Compound, Space group, System, Functional, Remark, Result
double-layer CaB2N2H10, -, -, r²SCAN+rVV10, this method failed a lab check: normal stiffness, normal stiffness per unit area 74.0 GPa/nm
ordered CdTe0.25S0.75, R3m, start: HSE06, G0W0@HSE06, -, minimum direct energy gap Eg from HSE06-based G₀W₀ 1.16 eV; difference between the lowest direct and fundamental band gaps (E_dir − Eg) from G₀W₀ on top of HSE06 0.00 eV
Zr3Ti/a-HfO2, -, -, DFT (r2SCAN), a learned potential made the glass, metal work function after separation from the dielectric 3.49 eV; work of separation with slabs frozen at the interface geometry 3.75 J/m^2
P-3m1 TiTe2(0001) on P-4m2 AlGaAs2(112) [zincblende (110)], -, -, r²SCAN+rVV10, -, shortest interatomic distance across the interface 3.61 Å; interface dipole Δ 0.0907 eV